| Formula | Method | Remark | Result |
|---|---|---|---|
| Au(001) on HfGeO4(001) (scheelite structure) | r2SCAN+rVV10 | this method failed a lab check: a work of adhesion's change between two substrates | work of separation 0.61 J/m^2; adhesion energy W_ad (capped at twice the metal's surface energy) 0.61 J/m^2; contact angle 124 degrees |
| Ag(001) on Ti-ended Ti5Si3(0001) (Mn5Si3 structure) | r2SCAN+rVV10 | - | work of separation 2.63 J/m^2; adhesion energy W_ad (capped at twice the metal's surface energy) 2.59 J/m^2; contact angle 0 degrees; film–substrate separation 1.22 Å |
| bilayer 1T′-MoTe2 | r2SCAN+rVV10 | this method failed a lab check: work of separation | work of separation 0.33 J/m^2 |
| orthorhombic MoP2(010)/rutile-type IrO2(110) | r2SCAN+rVV10 | - | work of separation 2.30 J/m^2; smallest cross-interface atomic separation 1.59 Å; contact potential difference (CPD) -1.02 eV |
| rhombohedral MoS2(0001)/monoclinic AlNbO4(001) | r2SCAN+rVV10 | - | work of separation 0.40 J/m^2; smallest cross-interface atomic separation 3.09 Å; interface dipole -0.12 eV |
| cubic Cs2PtCl6(111)/trigonal PtS2(0001) | r2SCAN+rVV10 | - | work of separation 0.28 J/m^2; smallest cross-interface atomic separation 3.62 Å; interface dipole -0.40 eV |
| tetragonal Hf3Si2(100)/rhombohedral Ba2NF(10-14) | r2SCAN+rVV10 | this method failed a lab check: work of separation | work of separation 1.52 J/m^2 |
| Re(0001) on ZrN(110) (rock salt structure) | r2SCAN+rVV10 | - | work of separation 4.00 J/m^2; adhesion energy W_ad (capped at twice the metal's surface energy) 4.00 J/m^2; contact angle 76 degrees; film–substrate separation 2.15 Å |